First-principles data

We ran r²SCAN on the (310) surface of A15 Mo3Ge [Pm-3n] and found that its electron work function is 4.3 eV.
When the (201) orthorhombic ZnY4Te3 surface [Cmmm, #65] is calculated with r²SCAN+rVV10, the electron work function is 3.3 eV.